Computed values

[r²SCAN+rVV10+SOC] TaIr5 intermetallic (Cmmm, #65), +0.75% biaxial strain parallel to (001): density of electronic states g(E) within roughly 0.2 eV on either side of the Fermi level = 0.565 states/eV per atom, E(ε) − E(0) = 3.041 meV/atom, half-trace of the in-plane stress tensor (compression negative) = 4.506 GPa